Simulation summary

LiPd2Sn (Fm-3m)
functional: rev-vdW-DF2
bulk modulus B: 105 GPa

NiAuMg2 (P4/mmm), -1% biaxial strain in the (110) plane
functional: DFT (PBE)
electronic DOS in a window of about ±0.2 eV centered on the Fermi energy: 0.448 states/eV per atom
average vF: 6.783 10⁵ m/s
strain energy per atom: 0.267 meV atom⁻¹
average in-plane stress (tensile positive): -0.430 GPa

ordered AlP0.375As0.625 (Pm), -3.6% uniaxial strain along [001]
functional: DFT (PBEsol)
atomic volume: 21.5 Å³ per atom

sodium thioarsenate (I-43m), on the lattice of Na3PS4
functional: MACE-MPA-0+D3(BJ) (machine-learned potential)
bulk modulus B: 35 GPa

KAgGeS3 (P21)
functional: HSE06@PBE
calculated minimum direct band gap: 3.060 eV

ordered Hg0.5Zn0.5S0.5Se0.5 (P3m1)
functional: r2SCAN meta-GGA
calculated minimum direct band gap: 0.265 eV

SnPbS2 (P4/mmm)
functional: DFT (PBEsol)
lowest Γ-point phonon frequency excluding acoustic modes (imaginary reported as negative): -79.43 cm^-1

Nb3MoO6 (R3)
functional: DFT (PBEsol)
electronic DOS in a window of about ±0.2 eV centered on the Fermi energy: 0.657 states/eV per atom